Pt1 Sb3 Th1 (space group Pbcm), gap: HSE06 by Meep, on r²SCAN -> mask's difference in best focus between two pitches 10.7 nm, contrast of the mask's dense lines 92.3 %
Cu2Pd3O8 (space group C2/m), gap: HSE06 by Meep, on r²SCAN+U with the gap of HSE06 -> mask's difference in best focus between two pitches 7.6 nm, contrast of the mask's dense lines 94.4 %
Ir1 Os3 Ta2 Zn2 (space group Pn-3m), gap: HSE06 by Meep, on r²SCAN -> mask's difference in best focus between two pitches 9.6 nm, contrast of the mask's dense lines 91.9 %
Nb4 Sb2 Si1 (space group I4/mcm), gap: HSE06 by Meep, on r²SCAN -> mask's difference in best focus between two pitches 6.7 nm, contrast of the mask's dense lines 93.9 %
FeWN2 (space group P63/mmc), gap: HSE06 by an index that was given by hand (remark: with an index that was given by hand) -> mask's difference in best focus between two pitches 7.9 nm, thickness for an optical density of 3 at 193 nm 50 nm, contrast of the mask's dense lines 93.8 %, film's refractive index n at 193 nm 1.60, film's extinction coefficient k at 193 nm 2.15
O2 Ti1 W1 (space group Pmn2₁), gap: HSE06 by Meep, on r²SCAN -> mask's difference in best focus between two pitches 6.1 nm, contrast of the mask's dense lines 96.9 %
B2 Ta1 Ti1 (space group Pmc2₁), gap: HSE06 by Meep, on PBEsol -> mask's difference in best focus between two pitches 5.9 nm, contrast of the mask's dense lines 95.8 %
Co3 Sc2 Ta1 (space group Cmmm), gap: HSE06 by an index that was given by hand (remark: with an index that was given by hand) -> mask's difference in best focus between two pitches 6.1 nm, thickness for an optical density of 3 at 193 nm 44 nm, contrast of the mask's dense lines 94.4 %, film's refractive index n at 193 nm 2.00, film's extinction coefficient k at 193 nm 2.39